Simulation summary

Q: What does r²SCAN give for Mg₃ZrAg₂ (No. 123)?
A: The largest spin moment within a sphere is 0.53 μB.

Q: What does r²SCAN give for SrPtGa₄ (No. 63)?
A: The width of hyperbolic range is 0.00 eV and the mean interband ε2 from 800 to 2500 nm is 51.

Task: estimate the r²SCAN+rVV10 result for C₅H₆O₄S₃ (No. 15).
Answer: elastic constant (C11) 32.1 GPa, elastic constant (C12) 10.4 GPa, elastic constant (C13) 10.9 GPa, elastic constant (C22) 29.3 GPa, elastic constant (C23) 11.3 GPa and elastic constant (C33) 31.7 GPa

Q: What does r²SCAN give for Pd₅Cu₂Au (No. 71)?
A: The states at the Fermi level per eV per atom of its element (Pd 4d) is 1.17, the states at the Fermi level per eV per atom of its element (Cu 3d) is 0.22 and the states at the Fermi level per eV per atom of its element (Au 5d) is 0.078.

Task: estimate the r²SCAN result for La₂RuGa₂ (No. 12).
Answer: permittivity at 633 nm (ε1) 0.50 and permittivity at 633 nm (ε2) 22

Task: estimate the r²SCAN+U result for Y₂V₂O₇ (No. 2).
Answer: formation energy -3.2 eV/atom

Task: estimate the r²SCAN result for YRuSn (No. 189).
Answer: states at Fermi level with spin-orbit coupling 0.66 per eV per atom

Q: What does r²SCAN give for NaNbO₂F₂ (No. 14)?
A: The elastic constant (C11) is 53.3 GPa, the elastic constant (C12) is 27.6 GPa, the elastic constant (C13) is 37.2 GPa, the elastic constant (C22) is 104 GPa, the elastic constant (C23) is 28.8 GPa and the elastic constant (C33) is 122 GPa.